- ordered In0.2Al0.8P0.6As0.4 (space group R3m), at p = 1.5 GPa: r²SCAN wavenumber of the lowest-lying optical phonon at the Brillouin zone centre (negative if imaginary) 49.72 1/cm, average high-frequency dielectric constant 8.032, long-wavelength refractive index n_∞ averaged over polarisation directions 2.834, extraordinary minus ordinary refractive index 0.022